Simulation summary

Calculations on an O atom (neighbours In at 2.08 Å (which has 4 O), In at 2.20 Å (5 O), In at 2.22 Å (5 O), In at 2.23 Å (5 O); 2.3 Å from the defect) at an O vacancy (charge 0; the missing O was bonded to 3 In; nearest metals In at 1.7 Å, In at 1.9 Å, In at 2.3 Å, In at 3.1 Å and Ga at 3.3 Å) in amorphous 2:1:1 indium-gallium-zinc oxide with LAK with a full core hole on r2SCAN geometries (remark: such values missed their lab check; a learned potential made the glass) yield an oxygen K-edge absorption threshold shift ΔE relative to the same atom in the absence of the defect of -0.31 eV and a centre-of-gravity shift of the O K-edge absorption spectrum with respect to the same atom in the defect-free cell of -0.08 eV.
Calculations on an O atom (of a hydroxyl; neighbours Zn at 1.97 Å (which has 4 O), Zn at 2.07 Å (4 O), Zn at 2.08 Å (4 O); H at 0.973 Å; 0.97 Å from the defect) at interstitial H (charge +1; as a hydroxyl; nearest metals Zn at 2.5 Å, Zn at 2.5 Å, Zn at 2.5 Å, Zn at 2.8 Å and Zn at 2.8 Å) in amorphous GaZnO_x (Ga/Zn = 1/2) with LAK with a full core hole on r2SCAN geometries (remark: such values missed their lab check; a learned potential made the glass) yield an oxygen K-edge absorption threshold shift ΔE relative to the same atom in the absence of the defect of 2.52 eV and a centre-of-gravity shift of the O K-edge absorption spectrum with respect to the same atom in the defect-free cell of 0.77 eV.